Simulation summary

HSE06 on r²SCAN geometries run on GaN in P63mc, S on N's site at the threading edge (a-type) dislocation, Burgers vector 1/3⟨11-20⟩, line along [0001], glide plane (1-100), core structure: 8 ring, one defect per 10.4 Å of line (remark: not checked against measurements) finished: most stable charge state at the dislocation core with the Fermi level at mid-gap = 1 e, most stable charge state in the bulk with the Fermi level at mid-gap = 1 e, charge transition level ε(+1/0) at the dislocation core, relative to the bulk VBM = 2.09 eV, charge transition level ε(0/-1) at the dislocation core, relative to the bulk VBM = 2.14 eV
RPBE//r²SCAN+rVV10 run on fluorinated monoclinic ZrO2(-111) (F: 18.0 nm⁻²), etch step HBr(g) → Br (on 1 Zr) + H (on 1 O), with the surface's Zr-F and Zr-F formed, and O-Zr and Zr-F parted (HBr splitting its H-Br bond, starting over Zr and O), simulation cell of 1.33 nm² (remark: not checked against measurements; a higher saddle may lie on the way; a lower path may exist; the saddle covers only a later part of the step; the saddle covers only part of the step; the surface is metastable, as it has a lower form) finished: ΔE‡_rev = -0.07 eV
DD-PBE0 on HSE06 geometries run on anatase TiO2 in I41/amd, Al on Ti's site next to N on O's site, charge +1, spin 1/2, about Cs symmetry, nucleus: Al with 4 O at 1.77 to 1.89 Å and 1 N at 1.88 Å, part of the defect, 1.88 Å from the atom with the most spin (remark: the isotropic part lacks core polarization) finished: isotropic component of the aluminum-27 hyperfine interaction = -21.7 MHz, axial part b of the aluminum-27 hyperfine interaction (A∥ = A_iso + 2b) = 0.79 MHz
PBEsol ΔSCF on r²SCAN+rVV10 geometries run on clean (111) surface of aluminum, Cl atom (bonded to Ta, and to Al of the surface; Cl-Ta 2.46 Å, Cl-surface Al 2.59 Å) of intact adsorbed TaCl5, at a coverage of 0.91/nm² (remark: its lab check passed, but had no case like this) finished: Cl 2p3/2 BE (vs. E_F, one-point calibration to experiment) = 198.49 eV